When the gas-phase abstraction Rh(EtCp)(CO)2 + NH2 → Rh(cyclo[C(CH2CH2)CHCHCHCH])(CO)2 + NH3 is calculated with transition-state theory with Eckart tunneling on ωB97M-V//ωB97X-D3(BJ) (remark: not checked against measurements), the log10 of the rate constant in cm³ molecule⁻¹ s⁻¹ (100 °C, high-pressure limit) is -17.6, the log10 of the rate constant in cm³ molecule⁻¹ s⁻¹ (200 °C, high-pressure limit) is -16.9, the log10 of the rate constant in cm³ molecule⁻¹ s⁻¹ (300 °C, high-pressure limit) is -16.4 and the log10 of the rate constant in cm³ molecule⁻¹ s⁻¹ (400 °C, high-pressure limit) is -15.9.
We ran transition-state theory with Eckart tunneling on PBE0-D3(BJ)//ωB97X-D3(BJ) on the gas-phase abstraction pathway from PtCl2(CO)2 + GeH3 to PtCl(CO)2 + GeH3Cl (remark: not checked against measurements; overstated, as the saddle lies below the reactants; strong spin-orbit coupling is left out) and found that its log10 of the rate constant in cm³ molecule⁻¹ s⁻¹ (100 °C, high-pressure limit) is -9.8, its log10 of the rate constant in cm³ molecule⁻¹ s⁻¹ (200 °C, high-pressure limit) is -10.3, its log10 of the rate constant in cm³ molecule⁻¹ s⁻¹ (300 °C, high-pressure limit) is -10.8 and its log10 of the rate constant in cm³ molecule⁻¹ s⁻¹ (400 °C, high-pressure limit) is -11.2.
When the gas-phase reaction InF3 + PH3 → In(PH2)F2 + HF is calculated with transition-state theory with Eckart tunneling on CCSD(T)//ωB97X-D3(BJ) (remark: the same calculation in ωB97M-V missed its lab check on rates; its basis overbinds saddles with such heavy atoms, so the barrier is probably too low), the log10 of the rate constant in cm³ molecule⁻¹ s⁻¹ (100 °C, high-pressure limit) is -15.1, the log10 of the rate constant in cm³ molecule⁻¹ s⁻¹ (200 °C, high-pressure limit) is -14.7, the log10 of the rate constant in cm³ molecule⁻¹ s⁻¹ (300 °C, high-pressure limit) is -14.4 and the log10 of the rate constant in cm³ molecule⁻¹ s⁻¹ (400 °C, high-pressure limit) is -14.2.
When the gas-phase reaction PtCl2(CO)2 + HBr → PtBrCl(CO)2 + HCl is calculated with transition-state theory with Eckart tunneling on r²SCAN-D4//ωB97X-D3(BJ) (remark: the same calculation in ωB97M-V missed its lab check on rates), the log10 of the rate constant in cm³ molecule⁻¹ s⁻¹ (100 °C, high-pressure limit) is -19.1, the log10 of the rate constant in cm³ molecule⁻¹ s⁻¹ (200 °C, high-pressure limit) is -17.9, the log10 of the rate constant in cm³ molecule⁻¹ s⁻¹ (300 °C, high-pressure limit) is -17.0 and the log10 of the rate constant in cm³ molecule⁻¹ s⁻¹ (400 °C, high-pressure limit) is -16.4.
When the gas-phase abstraction pathway from Pt(CH3)2(CO)2 + OH to Pt(CH2)(CH3)(CO)2 + H2O is calculated with transition-state theory with Eckart tunneling on ωB97M-V//ωB97X-D3(BJ) (remark: not checked against measurements; overstated, as the saddle lies below the reactants), the log10 of the rate constant in cm³ molecule⁻¹ s⁻¹ (100 °C, high-pressure limit) is -12.4, the log10 of the rate constant in cm³ molecule⁻¹ s⁻¹ (200 °C, high-pressure limit) is -12.4, the log10 of the rate constant in cm³ molecule⁻¹ s⁻¹ (300 °C, high-pressure limit) is -12.4 and the log10 of the rate constant in cm³ molecule⁻¹ s⁻¹ (400 °C, high-pressure limit) is -12.4.
We ran transition-state theory with Eckart tunneling on PBE0-D3(BJ)//ωB97X-D3(BJ) on the gas-phase abstraction Cu(P(CH3)3)Cp + O → Cu(P(CH2)(CH3)2)Cp + OH (remark: not checked against measurements; in ωB97M-V at 300 °C it's limited by collisions, so only an upper bound; overstated, as the saddle lies below the reactants; the pair may be trapped as a complex) and found that its log10 of the rate constant in cm³ molecule⁻¹ s⁻¹ (100 °C, high-pressure limit) is -9.2, its log10 of the rate constant in cm³ molecule⁻¹ s⁻¹ (200 °C, high-pressure limit) is -9.2, its log10 of the rate constant in cm³ molecule⁻¹ s⁻¹ (300 °C, high-pressure limit) is -9.1 and its log10 of the rate constant in cm³ molecule⁻¹ s⁻¹ (400 °C, high-pressure limit) is -9.1.
When the exchange reaction RhCl3(g) + SiH(CH3)3(g) → RhHCl2(g) + SiCl(CH3)3(g) is calculated with transition-state theory with Eckart tunneling on ωB97M-V//ωB97X-D3(BJ) (remark: not checked against measurements; in ωB97M-V at 300 °C it's limited by collisions, so only an upper bound; a ground state's spin is unsure; needs a change of spin, so may be far slower; overstated, as the saddle lies below the reactants), the log10 of the rate constant in cm³ molecule⁻¹ s⁻¹ (100 °C, singlet path, high-pressure limit) is -9.5, the log10 of the rate constant in cm³ molecule⁻¹ s⁻¹ (200 °C, singlet path, high-pressure limit) is -9.5, the log10 of the rate constant in cm³ molecule⁻¹ s⁻¹ (300 °C, singlet path, high-pressure limit) is -9.4 and the log10 of the rate constant in cm³ molecule⁻¹ s⁻¹ (400 °C, singlet path, high-pressure limit) is -9.4.
When the gas-phase reaction TaBr2Cl3 + HCl → TaBrCl4 + HBr is calculated with transition-state theory with Eckart tunneling on ωB97M-V//ωB97X-D3(BJ) (remark: this method missed its lab check on rates), the log10 of the rate constant in cm³ molecule⁻¹ s⁻¹ (100 °C, high-pressure limit) is -16.4, the log10 of the rate constant in cm³ molecule⁻¹ s⁻¹ (200 °C, high-pressure limit) is -15.8, the log10 of the rate constant in cm³ molecule⁻¹ s⁻¹ (300 °C, high-pressure limit) is -15.3 and the log10 of the rate constant in cm³ molecule⁻¹ s⁻¹ (400 °C, high-pressure limit) is -15.0.
We ran transition-state theory with Eckart tunneling on ωB97M-V//ωB97X-D3(BJ) on the protolysis Si(CH3)3(N(CH3)2) + PH3 → CH3Si(CH3)2PH2 + HN(CH3)2 (gas phase) (remark: this method missed its lab check on rates) and found that its log10 of the rate constant in cm³ molecule⁻¹ s⁻¹ (100 °C, high-pressure limit) is -34.8, its log10 of the rate constant in cm³ molecule⁻¹ s⁻¹ (200 °C, high-pressure limit) is -30.4, its log10 of the rate constant in cm³ molecule⁻¹ s⁻¹ (300 °C, high-pressure limit) is -27.5 and its log10 of the rate constant in cm³ molecule⁻¹ s⁻¹ (400 °C, high-pressure limit) is -25.5.
We ran transition-state theory with Eckart tunneling on r²SCAN-D4//ωB97X-D3(BJ) (ωB97X-V for some structures) on the insertion RuCl2(CO)3(g) + SiCl2(g) → Ru(SiCl3)Cl(CO)3(g) (remark: the same calculation in ωB97M-V missed its lab check on rates; in ωB97M-V at 300 °C it's limited by collisions, so only an upper bound; overstated, as the saddle lies below the reactants; may be far slower at low pressure) and found that its log10 of the rate constant in cm³ molecule⁻¹ s⁻¹ (100 °C, high-pressure limit) is -9.6, its log10 of the rate constant in cm³ molecule⁻¹ s⁻¹ (200 °C, high-pressure limit) is -9.5, its log10 of the rate constant in cm³ molecule⁻¹ s⁻¹ (300 °C, high-pressure limit) is -9.5 and its log10 of the rate constant in cm³ molecule⁻¹ s⁻¹ (400 °C, high-pressure limit) is -9.5.
We ran transition-state theory with Eckart tunneling on PBE0-D3(BJ)//ωB97X-D3(BJ) on the gas-phase oxidative addition Ir(hfac)(CO) + N2H4 → Ir(hfac)(NH2)2(CO) (hfac: hexafluoroacetylacetonate) (remark: the same calculation in ωB97M-V missed its lab check on rates; spin-contaminated; overstated, as the saddle lies below the reactants; may be far slower at low pressure) and found that its log10 of the rate constant in cm³ molecule⁻¹ s⁻¹ (100 °C, high-pressure limit) is -12.5, its log10 of the rate constant in cm³ molecule⁻¹ s⁻¹ (200 °C, high-pressure limit) is -12.9, its log10 of the rate constant in cm³ molecule⁻¹ s⁻¹ (300 °C, high-pressure limit) is -13.1 and its log10 of the rate constant in cm³ molecule⁻¹ s⁻¹ (400 °C, high-pressure limit) is -13.2.
When the gas-phase ligand exchange NbCp(CO)4 + Al(CH3)3 → Nb(CH3)(CO)4 + Al(CH3)2Cp is calculated with transition-state theory with Eckart tunneling on PW6B95-D3(BJ)//ωB97X-D3(BJ) (remark: not checked against measurements; part of the path wasn't followed, so the barrier may be higher), the log10 of the rate constant in cm³ molecule⁻¹ s⁻¹ (100 °C, high-pressure limit) is -42.2, the log10 of the rate constant in cm³ molecule⁻¹ s⁻¹ (200 °C, high-pressure limit) is -35.0, the log10 of the rate constant in cm³ molecule⁻¹ s⁻¹ (300 °C, high-pressure limit) is -30.9 and the log10 of the rate constant in cm³ molecule⁻¹ s⁻¹ (400 °C, high-pressure limit) is -28.6.
We ran transition-state theory with Eckart tunneling on ωB97M-V//ωB97X-D3(BJ) on the oxidative addition reaction IrCl3 + CH3OH → IrH(CH3O)Cl3 in the gas phase (remark: this method missed its lab check on rates; may be far slower at low pressure; the pair may be trapped as a complex; strong spin-orbit coupling is left out) and found that its log10 of the rate constant in cm³ molecule⁻¹ s⁻¹ (100 °C, high-pressure limit) is -22.6, its log10 of the rate constant in cm³ molecule⁻¹ s⁻¹ (200 °C, high-pressure limit) is -21.0, its log10 of the rate constant in cm³ molecule⁻¹ s⁻¹ (300 °C, high-pressure limit) is -19.8 and its log10 of the rate constant in cm³ molecule⁻¹ s⁻¹ (400 °C, high-pressure limit) is -18.9.
When the gas-phase ligand exchange MoO2(CH3)Br + Al(CH3)3 → MoO2(CH3)2 + Al(CH3)2Br is calculated with transition-state theory with Eckart tunneling on ωB97M-V//ωB97X-D3(BJ) (remark: not checked against measurements; a lower saddle may exist; overstated, as the saddle lies below the reactants), the log10 of the rate constant in cm³ molecule⁻¹ s⁻¹ (100 °C, high-pressure limit) is -10.3, the log10 of the rate constant in cm³ molecule⁻¹ s⁻¹ (200 °C, high-pressure limit) is -11.5, the log10 of the rate constant in cm³ molecule⁻¹ s⁻¹ (300 °C, high-pressure limit) is -12.3 and the log10 of the rate constant in cm³ molecule⁻¹ s⁻¹ (400 °C, high-pressure limit) is -12.8.
When the gas-phase reaction SiH(CH3)3 + CH3SH → SiH(CH3)2(SCH3) + CH4 is calculated with transition-state theory with Eckart tunneling on r²SCAN-D4//ωB97X-D3(BJ) (remark: the same calculation in ωB97M-V missed its lab check on rates), the log10 of the rate constant in cm³ molecule⁻¹ s⁻¹ (100 °C, high-pressure limit) is -41.6, the log10 of the rate constant in cm³ molecule⁻¹ s⁻¹ (200 °C, high-pressure limit) is -35.9, the log10 of the rate constant in cm³ molecule⁻¹ s⁻¹ (300 °C, high-pressure limit) is -32.1 and the log10 of the rate constant in cm³ molecule⁻¹ s⁻¹ (400 °C, high-pressure limit) is -29.4.
We ran transition-state theory with Eckart tunneling on CCSD(T)//ωB97X-D3(BJ) on the gas-phase reaction Ta(OH)3Br2 + H2O → Ta(OH)4Br + HBr (remark: the same calculation in ωB97M-V missed its lab check on rates; overstated, as the saddle lies below the reactants; its basis overbinds saddles with such heavy atoms, so the barrier is probably too low) and found that its log10 of the rate constant in cm³ molecule⁻¹ s⁻¹ (100 °C, high-pressure limit) is -13.3, its log10 of the rate constant in cm³ molecule⁻¹ s⁻¹ (200 °C, high-pressure limit) is -13.5, its log10 of the rate constant in cm³ molecule⁻¹ s⁻¹ (300 °C, high-pressure limit) is -13.6 and its log10 of the rate constant in cm³ molecule⁻¹ s⁻¹ (400 °C, high-pressure limit) is -13.6.
We ran transition-state theory with Eckart tunneling on PBE0-D3(BJ)//ωB97X-D3(BJ) on the gas-phase reaction AlCl3 + HBr → AlBrCl2 + HCl (remark: the same calculation in ωB97M-V missed its lab check on rates; overstated, as the saddle lies below the reactants) and found that its log10 of the rate constant in cm³ molecule⁻¹ s⁻¹ (100 °C, high-pressure limit) is -9.9, its log10 of the rate constant in cm³ molecule⁻¹ s⁻¹ (200 °C, high-pressure limit) is -10.4, its log10 of the rate constant in cm³ molecule⁻¹ s⁻¹ (300 °C, high-pressure limit) is -10.8 and its log10 of the rate constant in cm³ molecule⁻¹ s⁻¹ (400 °C, high-pressure limit) is -11.0.
When the vapor-phase conversion of TaI5 to Ta(N(CH3)2)I4 by protonolysis with HN(CH3)2 (byproduct HI) is calculated with transition-state theory with Eckart tunneling on r²SCAN-D4//ωB97X-D3(BJ) (remark: the same calculation in ωB97M-V missed its lab check on rates; part of the path wasn't followed, so the barrier may be higher), the log10 of the rate constant in cm³ molecule⁻¹ s⁻¹ (100 °C, high-pressure limit) is -17.5, the log10 of the rate constant in cm³ molecule⁻¹ s⁻¹ (200 °C, high-pressure limit) is -17.0, the log10 of the rate constant in cm³ molecule⁻¹ s⁻¹ (300 °C, high-pressure limit) is -16.7 and the log10 of the rate constant in cm³ molecule⁻¹ s⁻¹ (400 °C, high-pressure limit) is -16.4.
We ran transition-state theory with Eckart tunneling on CCSD(T)//ωB97X-D3(BJ) on the silylation channel of the gas-phase SiH2I2 + SiH2Cl2 reaction leading to SiHCl2SiHI2 + H2 (remark: not checked against measurements; its basis overbinds saddles with such heavy atoms, so the barrier is probably too low) and found that its log10 of the rate constant in cm³ molecule⁻¹ s⁻¹ (100 °C, high-pressure limit) is -52.2, its log10 of the rate constant in cm³ molecule⁻¹ s⁻¹ (200 °C, high-pressure limit) is -44.3, its log10 of the rate constant in cm³ molecule⁻¹ s⁻¹ (300 °C, high-pressure limit) is -39.2 and its log10 of the rate constant in cm³ molecule⁻¹ s⁻¹ (400 °C, high-pressure limit) is -35.5.
We ran transition-state theory with Eckart tunneling on r²SCAN-D4//ωB97X-D3(BJ) on the gas-phase ligand exchange GeH4 + Al(N(CH3)2)3 → GeH3N(CH3)2 + AlH(N(CH3)2)2 (remark: not checked against measurements) and found that its log10 of the rate constant in cm³ molecule⁻¹ s⁻¹ (100 °C, high-pressure limit) is -20.6, its log10 of the rate constant in cm³ molecule⁻¹ s⁻¹ (200 °C, high-pressure limit) is -19.2, its log10 of the rate constant in cm³ molecule⁻¹ s⁻¹ (300 °C, high-pressure limit) is -18.2 and its log10 of the rate constant in cm³ molecule⁻¹ s⁻¹ (400 °C, high-pressure limit) is -17.5.
We ran transition-state theory with Eckart tunneling on PBE0-D3(BJ)//ωB97X-D3(BJ) on the gas-phase reaction SiH2I2 + CH3SH → SiHI2SCH3 + H2 (remark: the same calculation in ωB97M-V missed its lab check on rates) and found that its log10 of the rate constant in cm³ molecule⁻¹ s⁻¹ (100 °C, high-pressure limit) is -34.2, its log10 of the rate constant in cm³ molecule⁻¹ s⁻¹ (200 °C, high-pressure limit) is -30.2, its log10 of the rate constant in cm³ molecule⁻¹ s⁻¹ (300 °C, high-pressure limit) is -27.5 and its log10 of the rate constant in cm³ molecule⁻¹ s⁻¹ (400 °C, high-pressure limit) is -25.5.
We ran transition-state theory with Eckart tunneling on PBE0-D3(BJ)//ωB97X-D3(BJ) on the gas-phase reaction RuF5 + HCOOH → Ru(HCOO)F4 + HF (remark: the same calculation in ωB97M-V missed its lab check on rates; overstated, as the saddle lies below the reactants) and found that its log10 of the rate constant in cm³ molecule⁻¹ s⁻¹ (100 °C, high-pressure limit) is -9.5, its log10 of the rate constant in cm³ molecule⁻¹ s⁻¹ (200 °C, high-pressure limit) is -9.8, its log10 of the rate constant in cm³ molecule⁻¹ s⁻¹ (300 °C, high-pressure limit) is -10.5 and its log10 of the rate constant in cm³ molecule⁻¹ s⁻¹ (400 °C, high-pressure limit) is -11.0.
When the exchange reaction Ti(CH3)I3(g) + Al(CH3)3(g) → Ti(CH3)2I2(g) + Al(CH3)2I(g) is calculated with transition-state theory with Eckart tunneling on PW6B95-D3(BJ)//ωB97X-D3(BJ) (remark: not checked against measurements; a lower saddle may exist; overstated, as the saddle lies below the reactants), the log10 of the rate constant in cm³ molecule⁻¹ s⁻¹ (100 °C, high-pressure limit) is -13.5, the log10 of the rate constant in cm³ molecule⁻¹ s⁻¹ (200 °C, high-pressure limit) is -13.8, the log10 of the rate constant in cm³ molecule⁻¹ s⁻¹ (300 °C, high-pressure limit) is -14.0 and the log10 of the rate constant in cm³ molecule⁻¹ s⁻¹ (400 °C, high-pressure limit) is -14.1.
When the exchange reaction MoF5(g) + SiCl4(g) → MoClF4(g) + SiCl3F(g) is calculated with transition-state theory with Eckart tunneling on ωB97M-V//ωB97X-D3(BJ) (remark: not checked against measurements), the log10 of the rate constant in cm³ molecule⁻¹ s⁻¹ (100 °C, high-pressure limit) is -19.8, the log10 of the rate constant in cm³ molecule⁻¹ s⁻¹ (200 °C, high-pressure limit) is -18.8, the log10 of the rate constant in cm³ molecule⁻¹ s⁻¹ (300 °C, high-pressure limit) is -18.1 and the log10 of the rate constant in cm³ molecule⁻¹ s⁻¹ (400 °C, high-pressure limit) is -17.6.
When the gas-phase reaction SiH2ClF + HF → SiH2F2 + HCl is calculated with transition-state theory with Eckart tunneling on r²SCAN-D4//ωB97X-D3(BJ) (remark: the same calculation in ωB97M-V missed its lab check on rates), the log10 of the rate constant in cm³ molecule⁻¹ s⁻¹ (100 °C, high-pressure limit) is -24.6, the log10 of the rate constant in cm³ molecule⁻¹ s⁻¹ (200 °C, high-pressure limit) is -22.1, the log10 of the rate constant in cm³ molecule⁻¹ s⁻¹ (300 °C, high-pressure limit) is -20.5 and the log10 of the rate constant in cm³ molecule⁻¹ s⁻¹ (400 °C, high-pressure limit) is -19.3.
We ran transition-state theory with Eckart tunneling on PW6B95-D3(BJ)//ωB97X-D3(BJ) on the gas-phase addition MoO2(acac)2 + HCHO → Mo(HCOO)(acac)2(OH) (acac: acetylacetonate) (remark: not checked against measurements; needs a change of spin, so may be far slower; may be far slower at low pressure; a path in another spin may be far faster) and found that its log10 of the rate constant in cm³ molecule⁻¹ s⁻¹ (100 °C, triplet path, high-pressure limit) is -44.4, its log10 of the rate constant in cm³ molecule⁻¹ s⁻¹ (200 °C, triplet path, high-pressure limit) is -37.9, its log10 of the rate constant in cm³ molecule⁻¹ s⁻¹ (300 °C, triplet path, high-pressure limit) is -33.7 and its log10 of the rate constant in cm³ molecule⁻¹ s⁻¹ (400 °C, triplet path, high-pressure limit) is -30.6.
We ran transition-state theory with Eckart tunneling on PW6B95-D3(BJ)//ωB97X-D3(BJ) on the gas-phase protolysis Ti(N(CH3)2)3Cp + HI → Ti(N(CH3)2)2CpI + HN(CH3)2 (remark: the same calculation in ωB97M-V missed its lab check on rates; in ωB97M-V at 300 °C it's limited by collisions, so only an upper bound; overstated, as the saddle lies below the reactants) and found that its log10 of the rate constant in cm³ molecule⁻¹ s⁻¹ (100 °C, high-pressure limit) is -9.6, its log10 of the rate constant in cm³ molecule⁻¹ s⁻¹ (200 °C, high-pressure limit) is -9.6, its log10 of the rate constant in cm³ molecule⁻¹ s⁻¹ (300 °C, high-pressure limit) is -9.5 and its log10 of the rate constant in cm³ molecule⁻¹ s⁻¹ (400 °C, high-pressure limit) is -9.5.
We ran transition-state theory with Eckart tunneling on ωB97M-V//ωB97X-D3(BJ) on the gas-phase ligand exchange Rh(hfac)(CO)2 + SiH(CH3)3 → RhH(CO)2 + Si(CH3)3(OC(CF3)(CHC(CF3)(O))) (hfac: hexafluoroacetylacetonate) (remark: not checked against measurements) and found that its log10 of the rate constant in cm³ molecule⁻¹ s⁻¹ (100 °C, high-pressure limit) is -28.1, its log10 of the rate constant in cm³ molecule⁻¹ s⁻¹ (200 °C, high-pressure limit) is -25.4, its log10 of the rate constant in cm³ molecule⁻¹ s⁻¹ (300 °C, high-pressure limit) is -23.6 and its log10 of the rate constant in cm³ molecule⁻¹ s⁻¹ (400 °C, high-pressure limit) is -22.4.
When the gas-phase reaction MoO(CH3O)Cl3 + CH3OH → MoO(CH3O)2Cl2 + HCl is calculated with transition-state theory with Eckart tunneling on PW6B95-D3(BJ)//ωB97X-D3(BJ) (remark: the same calculation in ωB97M-V missed its lab check on rates), the log10 of the rate constant in cm³ molecule⁻¹ s⁻¹ (100 °C, high-pressure limit) is -15.3, the log10 of the rate constant in cm³ molecule⁻¹ s⁻¹ (200 °C, high-pressure limit) is -15.2, the log10 of the rate constant in cm³ molecule⁻¹ s⁻¹ (300 °C, high-pressure limit) is -15.0 and the log10 of the rate constant in cm³ molecule⁻¹ s⁻¹ (400 °C, high-pressure limit) is -14.9.
We ran transition-state theory with Eckart tunneling on PW6B95-D3(BJ)//ωB97X-D3(BJ) on the gas-phase abstraction Al(N(CH3)2)3 + NH2 → Al(CH3NCH2)(N(CH3)2)2 + NH3 (remark: in ωB97M-V at 300 °C it's limited by collisions, so only an upper bound; overstated, as the saddle lies below the reactants) and found that its log10 of the rate constant in cm³ molecule⁻¹ s⁻¹ (100 °C, high-pressure limit) is -9.2, its log10 of the rate constant in cm³ molecule⁻¹ s⁻¹ (200 °C, high-pressure limit) is -9.2, its log10 of the rate constant in cm³ molecule⁻¹ s⁻¹ (300 °C, high-pressure limit) is -9.1 and its log10 of the rate constant in cm³ molecule⁻¹ s⁻¹ (400 °C, high-pressure limit) is -9.1.
We ran transition-state theory with Eckart tunneling on PBE0-D3(BJ)//ωB97X-D3(BJ) on the gas-phase addition Mo((CH3)3CN)2(N(CH3)2)2 + SiH4 → MoH(SiH3NC(CH3)3)((CH3)3CN)(N(CH3)2)2 (remark: not checked against measurements; part of the path wasn't followed, so the barrier may be higher; may be far slower at low pressure) and found that its log10 of the rate constant in cm³ molecule⁻¹ s⁻¹ (100 °C, high-pressure limit) is -25.3, its log10 of the rate constant in cm³ molecule⁻¹ s⁻¹ (200 °C, high-pressure limit) is -23.2, its log10 of the rate constant in cm³ molecule⁻¹ s⁻¹ (300 °C, high-pressure limit) is -21.7 and its log10 of the rate constant in cm³ molecule⁻¹ s⁻¹ (400 °C, high-pressure limit) is -20.7.
We ran transition-state theory with Eckart tunneling on ωB97M-V//ωB97X-D3(BJ) on the gas-phase oxidative addition Ru(Me-amd)2(CO) + CH4 → RuH(Me-amd)2(CH3)(CO) (Me-amd: N,N'-dimethylacetamidinate) (remark: this method missed its lab check on rates; one step's saddle wasn't found in DFT; may be far slower at low pressure) and found that its log10 of the rate constant in cm³ molecule⁻¹ s⁻¹ (100 °C, high-pressure limit) is -31.2, its log10 of the rate constant in cm³ molecule⁻¹ s⁻¹ (200 °C, high-pressure limit) is -27.4, its log10 of the rate constant in cm³ molecule⁻¹ s⁻¹ (300 °C, high-pressure limit) is -24.9 and its log10 of the rate constant in cm³ molecule⁻¹ s⁻¹ (400 °C, high-pressure limit) is -23.1.